Calculated properties

DyCl₃ (001) with a ScF₃ (100) overlayer by r2SCAN+rVV10 with HSE06 band edges (remark: 4f levels left out) => valence band offset ΔE_v (positive if lower in DyCl₃) -3.27 eV, conduction band offset ΔE_c (positive if lower in DyCl₃) 0.74 eV
C2/m Ga4GeO8(001) on Fm-3m PbS(100) by r2SCAN+rVV10 => work of separation W_sep 0.47 J m-2, shortest interfacial contact distance 2.82 angstrom, interfacial dipole energy 0.48 eV